First-principles data

When the band of the bend of OH bonded to two Hf (the higher in wavenumber of 2 such; one mode per cell) at the reacting site after the step Hf-O-H* + HfCl4 → Hf-O-HfCl3* + HCl (earlier: HfCl4 binds at O-H and loses Cl as HCl, then H2O replaces the grafted group's Cl with OH, releasing HCl (three times)) on OH-terminated α-cristobalite SiO₂(101) with 4.9 single Si-OH groups per nm² (1.6 nm² surface cell) is calculated with DFT-PBEsol (remark: not checked against measurements; the product may have lower forms), the IR band intensity per simulation cell (electric field along the surface normal) is 44 km/mol.